Calculated properties

CuGeAsSe in R3m was studied in r²SCAN, harmonic, where its root-mean-square displacement of Ge along one axis at 298 K by r2SCAN equals 0.092 Å. Sc3GeS2 in Immm was studied in r²SCAN, harmonic, where its root-mean-square displacement of Ge along one axis at 298 K by r2SCAN equals 0.071 Å. Within r²SCAN, harmonic, Tb11CdAuGe8Si3O42 in #12 is found to have a root-mean-square displacement of Ge along one axis at 298 K by r2SCAN of 0.052 Å.